Calculated properties

Task: estimate the HSE06 with spin-orbit coupling result for K5Au(CN)4 [R3m].
Answer: HSE06 Rashba fraction of the CBM spin texture 0.00 %

Task: estimate the HSE06 with spin-orbit coupling result for PbYBiZrO6 [P4bm].
Answer: HSE06 Rashba fraction of the CBM spin texture 100 %, fraction of the CBM spin texture along a single axis (HSE06) 50 %, HSE06 overall share of conduction-band-edge spins along a single axis 50 %, valley splitting at the valence band maximum (HSE06) 0.000 meV and offset of the smallest direct gap above the band gap from the HSE06 hybrid functional with spin-orbit interaction 0.01 eV